- gas-phase reaction CoCp(CO)(CNMe) → CoCp(CO) + CNMe, CNMe: methyl isocyanide: a collision-limit estimate on ωB97M(2)//PBE0-D3(BJ) (remark: not checked against measurements; far from the other functionals) log10 of an upper bound on the high-pressure rate constant in s⁻¹ (200 °C) -14.8, log10 of an upper bound on the high-pressure rate constant in s⁻¹ (300 °C) -9.0, log10 of an upper bound on the high-pressure rate constant in s⁻¹ (400 °C) -5.0
- low-density amorphous InGaZnO₄ (5.24 g/cm³), Zn atom (bonded to 4 O at 1.86 to 2.37 Å), pristine, quenched model 6: r2SCAN with semicore states (remark: such values missed their lab check; a learned potential made the glass) quadrupole coupling C_Q of ⁶⁷Zn 37.5 MHz
- solution-phase reaction H₂O + SiF₂(OH)(SiH₃) → SiF₂(OH)₂ + SiH₄ (solvent: water), un-ionized molecules at 1 M in pure water, without explicit solvation: ωB97M-V/C-PCM//B3LYP-D4 (remark: checked against only a few measurements) Gibbs energy of reaction at 25 °C -128.7 kJ/mol
- methylated amorphous SiO2 (a model of SiOCH), with 2.8 Si-CH3 and 1.4 OH per nm², reaction [C4H10O3Si]H* + RuO4 → [C4H10O3Si]RuO3(OH)* at a full inhibitor layer of butyltrihydroxysilane (bound by Si(nBu)(OH)3 → SiC4H11O3* + H*; 2.8 per nm²), less one molecule per cell,, 1.45 nm² cell: HSE06-D3(BJ)//r2SCAN+rVV10 (remark: not checked against measurements; its electronic state is in doubt; one patch of a glass that a learned potential made; the slab may have a lower form) reaction energy (from the separated reactants to the adsorbed products) 0.40 eV
- the gas-phase protolysis RhCp(CO)2 + CH3OH → Rh(CH3O)(CO)2 + CpH: transition-state theory with Eckart tunneling on ωB97M-V//ωB97X-D3(BJ) (remark: this method missed its lab check on rates) log10 of the rate constant in cm³ molecule⁻¹ s⁻¹ (100 °C, high-pressure limit) -33.3, log10 of the rate constant in cm³ molecule⁻¹ s⁻¹ (200 °C, high-pressure limit) -28.0, log10 of the rate constant in cm³ molecule⁻¹ s⁻¹ (300 °C, high-pressure limit) -24.9, log10 of the rate constant in cm³ molecule⁻¹ s⁻¹ (400 °C, high-pressure limit) -23.1
- gas-phase reaction AlH2Br → AlBr + H2: CCSD(T)//PBE0-D3(BJ) (remark: not checked against measurements) reaction enthalpy at 298 K 65.4 kJ/mol
- free-standing (110) slab of nonpolar orthorhombic (Pbcn) ZrO₂ with 2 cation layers, 5.0 x 5.6 x 5.2 Å reference cell for hkl, uncovered surfaces, symmetry kept fixed: r2SCAN+rVV10 (remark: not checked against measurements; keeps its phase only while its symmetry is held; rough) energy of a triplet state above the singlet 4.7 eV
- fluorite-type ScH2 in Fm-3m, r2SCAN structure: HSE06 + Boltzmann transport with a constant mean free path (remark: the same calculation in r2SCAN missed its lab check) apparent carrier density from the size of the mean Hall coefficient at 295 K 46.3 ×10²² cm⁻³, Hall mobility at 295 K per nm of mean free path 0.106 cm²/(V s)
- the reaction Al(hfac)Cl* → Al(hfac)* + Cl* on Al-terminated θ-CuAl2(001), hfac: hexafluoroacetylacetonate: harmonic transition-state theory on RPBE//rev-vdW-DF2 log10 of the forward rate constant in s⁻¹ (200 °C) 5.1, log10 of the forward rate constant in s⁻¹ (300 °C) 6.7, log10 of the forward rate constant in s⁻¹ (400 °C) 7.8, log10 of the backward rate constant in s⁻¹ (300 °C, per site at unit coverages) 13.1
- surface reaction CH₃C(ads) → CH₃(ads) + C(ads) on aluminum-terminated γ-TiAl(110): harmonic transition-state theory on rev-vdW-DF2 (remark: this method missed its lab check on barriers; a lower minimum than the products' lies just after the saddle) log10 of the backward rate constant in s⁻¹ (300 °C, per site at unit coverages) 3.8
- SiF2 adsorbed on Si-terminated C54-TiSi2(111) precovered with 17.6 Si per nm², 1.36 nm² cell: RPBE//rev-vdW-DF2 (remark: the same calculation in rev-vdW-DF2 missed its lab check on clean surfaces; the surface itself rearranges; the layer rearranges into a lower form than its reference; the layer has a lower arrangement that the search missed; the search may have missed a lower arrangement of the layer) adsorption energy (negative if bound) -2.19 eV, change in adsorption energy from the clean surface (positive if weaker) -0.98 eV
- amorphous indium gallium zinc oxide with an atomic ratio of In:Ga:Zn = 1:3:2, Zn atom (neighbours O at 1.93, 1.99, 2.06, 2.11 and 2.14 Å; nearest metal Ga at 2.81 Å; 4.71 Å from the defect) at an O vacancy (charge +1; the missing O was bonded to 2 Ga and 1 Zn; nearest metals Ga at 1.6 Å, Zn at 1.9 Å, Ga at 2.5 Å, Ga at 3.0 Å and In at 3.5 Å): r2SCAN meta-GGA (remark: not checked against measurements; a learned potential made the glass; it may ionize in a larger cell; the isotropic part lacks core polarization; this form is never the stable one in HSE06) isotropic ⁶⁷Zn hyperfine coupling 24.7 MHz, principal ⁶⁷Zn hyperfine value (smallest in size) 24.0 MHz, principal ⁶⁷Zn hyperfine value (middle in size) 24.2 MHz, principal ⁶⁷Zn hyperfine value (largest in size) 25.8 MHz
- amorphous In-Ga-Zn oxide (In:Ga:Zn = 2:2:1), O atom (of a hydroxyl; neighbours Ga at 1.93 Å (which has 4 O), Zn at 2.05 Å (4 O), In at 2.24 Å (6 O); H at 0.980 Å; 0.98 Å from the defect) at interstitial H (charge +1; as a hydroxyl; nearest metals Ga at 2.4 Å, Zn at 2.6 Å, In at 2.7 Å, Ga at 2.8 Å and In at 2.9 Å): r2SCAN meta-GGA (remark: not checked against measurements; a learned potential made the glass; without the cell's charged background, about 0.2 eV higher per unit of positive charge; with the core hole its sign may differ) initial-state O 1s binding-energy shift (relative to its element's mean in the defect-free film) 1.27 eV, initial-state O 1s binding-energy shift (relative to the same atom without the defect) 1.87 eV
- one Ga atom on free-standing monolayer 1H-MoS2 with Nb in place of one Mo: RPBE on r2SCAN+rVV10 geometries (remark: the same calculation in r2SCAN+rVV10 missed its lab check) binding energy (at its deepest site, against the free atom, positive if bound) 2.74 eV, energy relative to the free atom (at the transition state for passing through) 3.87 eV, energy relative to an adatom on the pristine sheet (at its deepest site) -1.98 eV, energy relative to an adatom on the pristine sheet (at the transition state for passing through) 4.62 eV
- gaseous Rh(acac)3, acac: acetylacetonato: ωB97M-V//PBE0-D3(BJ) ground-state spin multiplicity 1
- Ge–Si scission by OH⁻(aq) in SiGe underneath its native oxide (cluster model: Ge(OSiH₃)₂(SiH₃)-SiH₃), plus 3 explicit H2O, etchant conc. 1 M, proceeding associatively: ωB97M-V/C-PCM//B3LYP-D4 (remark: this method missed its lab check; no saddle was found, so a constrained structure stands in for it) Gibbs energy of the second transition state relative to the separated reactants (Ge-Si breaks, 25 °C) 63.0 kJ/mol